Calculated properties

Compound & Space group & Case & Theory & Remark & Electronic density of states near the Fermi level (within about 0.2 eV) [states/eV per atom] \\
\hline
WAs2 & Cmc21 & (010) surface, 11.7 Å film & PBEsol & - & 0.464 \\
Au4MgTi (010) & Cmmm & 12.9 Å thin film & PBEsol & - & 0.697 \\
Al2HfTa2 (100) & P4/mbm & 10.7 Å thin film & HSE06 & - & 0.594 \\
InLaMgZn2 (100) & I-4m2 & 6.6 Å thin film & HSE12+SOC & doubtful & 0.584 \\